When a surface O atom (bonded to 2 Si, and to Ti of the adsorbate; 0.8 Å below the adsorbate-free surface's top heavy atom) beside intact adsorbed Ti(OMe)4 on amorphous SiO2 bearing 4.1 OH groups per square nanometer (surface coverage 0.69 nm⁻²) is calculated with HSE06 ΔSCF on r2SCAN+rVV10 geometries (remark: its lab check passed, but had no case like this; one small patch, and a learned potential made the glass; the surface is metastable, as it has a lower form), the O 1s XPS binding energy referred to the vacuum level of the surface before adsorption and calibrated to a single measured peak is 537.55 eV and the ΔBE(O 1s) vs. the substrate peak is -0.62 eV.